AlN, Ca-for-Al substitution adjacent to a B-for-Al substitution (Ca_Al–B_Al), charge 0, spin 1/2, about Cs symmetry, nucleus: N with 3 Al at 1.91 to 1.92 Å, with the most spin
functional: HSE06
¹⁴N A-tensor eigenvalue of smallest magnitude: -11.9 MHz
¹⁴N principal hyperfine coupling constant (middle by magnitude): -12.1 MHz
largest-magnitude principal value of the ¹⁴N hyperfine tensor: 99.3 MHz
core contribution to A_iso(¹⁴N): -36.9 MHz

InP, vacant In site adjacent to a N-for-P substitution (Va_In–N_P), charge -2, spin 1/2, about Cs symmetry, nucleus: N with 3 In at 2.11 to 2.12 Å, part of the defect, 4.65 Å from the atom with the most spin
functional: HSE06
¹⁴N A-tensor eigenvalue of smallest magnitude: -0.01 MHz
¹⁴N principal hyperfine coupling constant (middle by magnitude): -0.03 MHz
largest-magnitude principal value of the ¹⁴N hyperfine tensor: 0.74 MHz
core contribution to A_iso(¹⁴N): -0.23 MHz